According to transition-state theory on ωB97M-V//r²SCAN+rVV10 with a CCSD(T) cluster correction, the reaction O-Si(OEt)3* + H2O → O-Si(OH)(OEt)2* + EtOH (co-reactant's ligand exchange; following O-H* + Si(OEt)4 → O-Si(OEt)3* + EtOH; the grafted Si is bonded to one O of the surface) on OH-terminated amorphous SiO₂ (4.1 OH/nm²) (1.45 nm² cell) (remark: r2SCAN+rVV10 missed its lab check on barriers; a higher saddle may lie on the way; a lower path may exist; one patch of a glass that a learned potential made) has a base-10 logarithm of the per-site rate (s⁻¹, per free site) of barrier crossing from the gas at 1 Torr and 100 °C of -9.5, a base-10 logarithm of the per-site rate (s⁻¹, per free site) of barrier crossing from the gas at 1 Torr and 200 °C of -7.3, a base-10 logarithm of the per-site rate (s⁻¹, per free site) of barrier crossing from the gas at 1 Torr and 300 °C of -5.8, a base-10 logarithm of the per-site rate (s⁻¹, per free site) of barrier crossing from the gas at 1 Torr and 400 °C of -4.8, a log10 k (s⁻¹) for barrier crossing from the adsorbed state, 100 °C of -4.7 and a log10 k (s⁻¹) for barrier crossing from the adsorbed state, 200 °C of -1.4. At the transition-state theory on rev-vdW-DF2//r²SCAN+rVV10 level, the reaction SiH4(g) + Cl* → SiH3* + HCl(g) (exchange with a surface group; the two bonds swap partners) at a surface Si atom on Cl-covered Si(110) (1.25 nm² cell) (remark: not checked against measurements; includes the strain of a crowded layer) shows a base-10 logarithm of the per-site rate (s⁻¹, per free site) of barrier crossing from the gas at 1 Torr and 400 °C of -21.8, a base-10 logarithm of the per-site rate (s⁻¹, per free site) of barrier crossing from the gas at 1 Torr and 600 °C of -16.2, a base-10 logarithm of the per-site rate (s⁻¹, per free site) of barrier crossing from the gas at 1 Torr and 800 °C of -12.6 and a base-10 logarithm of the per-site rate (s⁻¹, per free site) of barrier crossing from the gas at 1 Torr and 1000 °C of -10.1. According to transition-state theory on RPBE//r²SCAN+rVV10, the ligand transfer F* + Zn(CH3)2 → CH3* + ZnF(CH3), which hands CH3 to a top Hf atom (originally bonded to 5 F and 1 O) on amorphous HfO₂ film surface carrying 6.7 fluorine atoms per nm² (1.19 nm² cell) (remark: r2SCAN+rVV10 missed its lab check on barriers; a higher saddle may lie on the way; a lower path may exist; one patch of a glass that a learned potential made; the barrier may be largely the molecule's release from another site; the products lie above the transition state; the surface is metastable, as it has a lower form) has a log10 of the rate per empty site in s⁻¹ for gas-phase reactant at 1 Torr crossing the barrier at 150 °C of -15.2, a log10 of the rate per empty site in s⁻¹ for gas-phase reactant at 1 Torr crossing the barrier at 250 °C of -12.0 and a log10 of the rate per empty site in s⁻¹ for gas-phase reactant at 1 Torr crossing the barrier at 350 °C of -9.8. At the transition-state theory on HSE06-D3(BJ)//r²SCAN+rVV10 with a ωB97M-V cluster correction level, the reaction SiH3CH3(g) → SiH2CH3* + H* (dissociative adsorption; SiH2CH3 goes to the Ge atom and H to the Si atom) at two bonded surface atoms (bare Si and bare Ge) on Si(110) with H termination away from the reaction site (1.25 nm² cell) (remark: r2SCAN+rVV10 missed its lab check on barriers) shows a base-10 logarithm of the per-site rate (s⁻¹, per free site) of barrier crossing from the gas at 1 Torr and 400 °C of 0.8, a base-10 logarithm of the per-site rate (s⁻¹, per free site) of barrier crossing from the gas at 1 Torr and 600 °C of 1.0, a base-10 logarithm of the per-site rate (s⁻¹, per free site) of barrier crossing from the gas at 1 Torr and 800 °C of 1.2, a base-10 logarithm of the per-site rate (s⁻¹, per free site) of barrier crossing from the gas at 1 Torr and 1000 °C of 1.3, a log10 k (s⁻¹) for barrier crossing from the adsorbed state, 400 °C of 8.0 and a log10 k (s⁻¹) for barrier crossing from the adsorbed state, 600 °C of 9.0.